[LDA on r2SCAN+rVV10 geometries] freestanding (011)-oriented Hf0.5Zr0.5O2 thin film 8 cation layers thick, cut from the ferroelectric orthorhombic Pca2_1 phase, adsorbate-free, polar along c, Hf and Zr ordered in alternate layers (remark: not checked against measurements; includes the effect of the field from its faces' net charge; it may have no barrier to the lower form; only metastable): surface excess energy per unit area relative to the parent crystal, averaged over both sides = 1.878 J m-2, energy with respect to the bulk monoclinic (P21/c) phase = 592.5 meV per cation